DFT results

tetragonal HfSiO$_{4}$ (I4$_{1}$/amd), pair made of a substitutional Al impurity at the Si site and H at an interstitial site, charge state 0; DFT (r2SCAN) (remark: such values missed their lab check, which had only other elements); initial-state Hf 4f BE shift vs. pristine bulk (one atom, 2.7 Å from defect center) 0.02 eV; initial-state Hf 4f BE shift vs. pristine bulk (one atom, 3.0 Å from defect center) 0.13 eV; initial-state Hf 4f BE shift vs. pristine bulk (one atom, 3.6 Å from defect center) -0.23 eV; initial-state Hf 4f BE shift vs. pristine bulk (one atom, 3.8 Å from defect center) 0.06 eV; initial-state Hf 4f BE shift vs. pristine bulk (one atom, 4.4 Å from defect center) -0.26 eV
monoclinic HfO$_{2}$, pair made of a substitutional N impurity at the O site and a substitutional Ta impurity at the Hf site, O site (4 × Hf, 2.14–2.25 Å), q = 0; DFT (r2SCAN) (remark: such values missed their lab check, which had only other elements; the frozen core may make Hf's shifts 10 to 20% too large); initial-state Hf 4f BE shift vs. pristine bulk (one atom, 2.6 Å from defect center) -0.21 eV; initial-state Hf 4f BE shift vs. pristine bulk (one atom, 2.7 Å from defect center) -0.19 eV; initial-state Hf 4f BE shift vs. pristine bulk (one atom, 3.0 Å from defect center) -0.11 eV; initial-state Hf 4f BE shift vs. pristine bulk (one atom, 4.6 Å from defect center) 0.12 eV